At the v2-sregTM level, hexagonal Sc3PtGa2Al3 (10-10) (P-62m, hexagonal) (17.3 Å thick film) shows a work function of 3.78 eV.
At the r2SCAN+SOC level, neutral Ga_i in monoclinic In5GaP3As3 (Pm, monoclinic) (24-atom simulation cell, with respect to the elemental phases) shows a formation energy of 2.66 eV.